Simulation summary

1. Zn2TiO4 (P4322), V substituting for Ti, 1 in 4: r2SCAN+D3(BJ) total spin moment per cell 1 μ_B, largest local magnetic moment (spin contribution) 0.848 μ_B
2. Li5HF4 (R-3m), O substituting for F (site 1 of 2), 1 in 16: AM05 total spin moment per cell 1 μ_B, largest local magnetic moment (spin contribution) 0.338 μ_B
3. CuF3 (R-3c), S substituting for F, 1 in 24: HSE03 total spin moment per cell 3 μ_B, largest local magnetic moment (spin contribution) 1.202 μ_B
4. Ga2S2Te (I41md), Sb substituting for Te, 1 in 8: r2SCAN+D3(BJ) total spin moment per cell 1 μ_B, largest local magnetic moment (spin contribution) 0.374 μ_B
5. K4Ag2SbBi (Amm2), neutral Bi vacancy, 32-atom cell: DFT (r2SCAN) (remark: doubtful: the moment doesn't fit the electron count, so bands are partly filled on this k-mesh) total spin moment per cell 0.745 μ_B, largest local magnetic moment (spin contribution) 0.022 μ_B
6. cubic PdRb2H6 (Fm-3m), neutral hydrogen self-interstitial (H_i), periodic cell with 36 atoms: r2SCAN+D3(BJ) total spin moment per cell 1 μ_B, largest local magnetic moment (spin contribution) 0.199 μ_B
7. tetragonal HfCaLi2F8 (I-4), neutral hydrogen interstitial defect (H_i), periodic cell with 24 atoms: DFT (PBEsol) total spin moment per cell 1 μ_B, largest local magnetic moment (spin contribution) 0.685 μ_B
8. In2Ga4Te3S3, Sb substituting for Te (next to 1 Ga and 2 In) in a sheet, 16.7% Sb: vdW-DF-C09 (remark: doubtful) total spin moment per cell 0.294 μ_B, largest local magnetic moment (spin contribution) 0.062 μ_B
9. orthorhombic ZrSc2BaO6 (Pmn2_1), lanthanum replacing barium (LaBa), 1/4 substitution: r2SCAN+rVV10 total spin moment per cell 1 μ_B, largest local magnetic moment (spin contribution) 0.079 μ_B
10. antifluorite Li2O, manganese replacing lithium (MnLi), 1/32 substitution: DFT (PBEsol) (remark: doubtful) total spin moment per cell 4 μ_B
11. monoclinic MoCaBa2O6 (C2/m), neutral barium monovacancy (VBa), periodic cell with 30 atoms: hybrid DFT (HSE06) total spin moment per cell 2 μ_B
12. orthorhombic SnZrS4 (Pmn2_1), molybdenum replacing tin (MoSn), 1/4 substitution: SCAN+rVV10 (remark: doubtful) total spin moment per cell 0.223 μ_B, largest local magnetic moment (spin contribution) 0.220 μ_B
13. monoclinic PdGdKO3 (C2/m), neutral oxygen monovacancy (VO) (next to 1 Pd), periodic cell with 36 atoms: DFT (PBEsol) total spin moment per cell 42 μ_B, largest local magnetic moment (spin contribution) 6.857 μ_B
14. rhombohedral Sr2RbO6I (R-3), sulfur replacing iodine (SI), 1/4 substitution: DFT (PBEsol) total spin moment per cell 1 μ_B, largest local magnetic moment (spin contribution) 0.147 μ_B
15. 8H-SiC, cadmium replacing silicon (CdSi) (site 3 of 4), doped with 3.12% cadmium: TASK (remark: doubtful: the moment doesn't fit the electron count, so bands are partly filled on this k-mesh) total spin moment per cell 0.875 μ_B, largest local magnetic moment (spin contribution) 0.091 μ_B
16. hexagonal LiNaTe (P-62m), iodine replacing tellurium (ITe) (next to 6 Li and 3 Na), 1/9 substitution: N12 (remark: doubtful: the moment doesn't fit the electron count, so bands are partly filled on this k-mesh) total spin moment per cell 0.628 μ_B, largest local magnetic moment (spin contribution) 0.017 μ_B
17. Ga8P7As (P1), neutral Ga vacancy (site 5 of 8), 32-atom cell: DFT (r2SCAN) (remark: doubtful: the moment doesn't fit the electron count, so bands are partly filled on this k-mesh) total spin moment per cell 0.556 μ_B, largest local magnetic moment (spin contribution) 0.332 μ_B
18. CaAsSe3 (P1), Si substituting for As (site 1 of 2), 1 in 6: vdW-DF2 total spin moment per cell 0.999 μ_B, largest local magnetic moment (spin contribution) 0.168 μ_B
19. Al5As4Sb (Cm), neutral As vacancy (site 4 of 4), 50-atom cell: DFT (PBEsol) (remark: doubtful: the moment doesn't fit the electron count, so bands are partly filled on this k-mesh) total spin moment per cell 0.744 μ_B, largest local magnetic moment (spin contribution) 0.082 μ_B
20. GaAl2BN4 (I-4), Zn substituting for Ga, 1 in 5: DFT (PBEsol) (remark: doubtful: the moment doesn't fit the electron count, so bands are partly filled on this k-mesh) total spin moment per cell 0.852 μ_B, largest local magnetic moment (spin contribution) 0.088 μ_B
21. hexagonal CuY3GeS7 (P6_3), chlorine replacing sulfur (ClS) (site 2 of 3), 1/28 substitution: DFT-LDA total spin moment per cell 1 μ_B, largest local magnetic moment (spin contribution) 0.380 μ_B
22. kesterite SnZnCu2Se4 (I-4), iodine replacing selenium (ISe), 1/20 substitution: DFT (PBEsol) (remark: doubtful) total spin moment per cell 0.238 μ_B, largest local magnetic moment (spin contribution) 0.031 μ_B
23. monoclinic FeCuI4 (C2), manganese replacing iron (MnFe), 1/6 substitution: BEEF-vdW total spin moment per cell 0.998 μ_B, largest local magnetic moment (spin contribution) 4.090 μ_B
24. hexagonal Ga4Se3S (P-6m2), cadmium replacing gallium (CdGa) (site 2 of 4), doped with 3.12% cadmium: MVS (remark: doubtful) total spin moment per cell 0.125 μ_B, largest local magnetic moment (spin contribution) 0.018 μ_B